Calculated properties

With r2SCAN, we obtain for tetragonal Al<sub>4</sub>NiAg<sub>3</sub> in P4/mmm a mass density of 6.724 g/cm³, an avg. NN distance r<sub>NN</sub> of 2.688 Å, a length of lattice vector a of 2.907 Å, a unit-cell edge length c of 14.33 Å and a mean distance d<sub>avg</sub> of the 8 nearest atoms from the Ni site of 2.477 Å.
Calculations on orthorhombic Al<sub>4</sub>PAs<sub>3</sub> in Amm2 with SCAN yield a CBM effective mass of 0.31 m0.
Calculations on Ta4Cr in R-3m with PBEsol yield a near-Fermi-level density of states (DOS, window half-width ≈ 0.2 eV) of 1.137 states/eV per atom.
Experimentally, VSi2 (P6222) has a plasma energy of 2.75 eV (optical). Calculations on VSi2 in Fm-3m with PBEsol yield a near-Fermi-level density of states (DOS, window half-width ≈ 0.2 eV) of 1.106 states/eV per atom, a Fermi velocity averaged over the Fermi surface of 3.382 10⁵ m/s, a directionally averaged bare plasma frequency of 5.553 eV, a direction-averaged ρλ of 7.437 10⁻¹⁶ Ω m² and a ΔE relative to P6422 of 780.3 meV per atom.